{"compound": "tetragonal CaSr₃Zn₂", "space_group": "P4mm, tetragonal", "method": "BEEF-vdW", "density of states within about 0.2 eV of the Fermi level [states/eV per atom]": 0.885}
{"compound": "trigonal SnSiC", "space_group": "P3̄m1, trigonal", "system": "[11̄00] axis strained uniaxially by +1.5%", "method": "SOGGA", "density of states within about 0.2 eV of the Fermi level [states/eV per atom]": 0.138, "energy relative to the unstrained cell [meV/atom]": 1.947, "uniaxial stress, positive in tension [GPa]": 2.495}
{"compound": "trigonal Ta₂W₂MoN₅", "space_group": "P3m1, trigonal", "system": "[0001] axis strained uniaxially by +1.6%", "method": "HSE06", "density of states within about 0.2 eV of the Fermi level [states/eV per atom]": 0.364, "energy relative to the unstrained cell [meV/atom]": 4.737, "uniaxial stress, positive in tension [GPa]": 8.817}
{"compound": "orthorhombic Zn₄GaSi", "space_group": "Pmmm, orthorhombic", "system": "lattice fixed to that of Zn₄GaAl", "method": "r2SCAN+SOC", "density of states within about 0.2 eV of the Fermi level [states/eV per atom]": 0.291}
{"compound": "orthorhombic Ca₂BiSb₂", "space_group": "Immm, orthorhombic", "system": "+2.4% biaxial (100) strain at constant perpendicular cell length", "method": "SCAN", "density of states within about 0.2 eV of the Fermi level [states/eV per atom]": 0.428}
{"compound": "tetragonal BaFeRhP₂", "space_group": "I4̄m2, tetragonal", "system": "[001] axis strained uniaxially by -0.5%", "method": "HSE06", "density of states within about 0.2 eV of the Fermi level [states/eV per atom]": 0.250, "energy relative to the unstrained cell [meV/atom]": 0.158, "uniaxial stress, positive in tension [GPa]": -0.562}
{"compound": "LaBr2", "space_group": "R3m", "system": "+2.4% biaxial strain in the (0001) plane", "method": "HSE06+D3(BJ)", "remark": "doubtful: the average over energy may be far from the value at the Fermi level itself, and can even change the other way", "density of states within about 0.2 eV of the Fermi level [states/eV per atom]": 1.272}
{"compound": "trigonal CoCu₂In₂", "space_group": "P3m1, trigonal", "method": "HSE12s", "density of states within about 0.2 eV of the Fermi level [states/eV per atom]": 0.235, "spin polarisation near the Fermi level [%]": -9.80}
{"compound": "tetragonal VSiW", "space_group": "I4mm, tetragonal", "method": "optB86b-vdW", "density of states within about 0.2 eV of the Fermi level [states/eV per atom]": 0.847, "mean Fermi velocity [10⁵ m/s]": 3.540}
{"compound": "CeHCl2", "space_group": "P63/mmc", "method": "LDA", "density of states within about 0.2 eV of the Fermi level [states/eV per atom]": 2.007, "spin polarisation near the Fermi level [%]": 99.93, "largest spin moment on one atom [μB]": 0.952}
{"compound": "tetragonal Mg₂ScPb", "space_group": "P4/mmm, tetragonal", "system": "lattice fixed to that of Mg₂ScSn", "method": "r²SCAN", "density of states within about 0.2 eV of the Fermi level [states/eV per atom]": 0.362, "mean Fermi velocity [10⁵ m/s]": 6.504}
{"compound": "hexagonal YPdSn", "space_group": "P6̄2m, hexagonal", "method": "MS1", "density of states within about 0.2 eV of the Fermi level [states/eV per atom]": 0.344}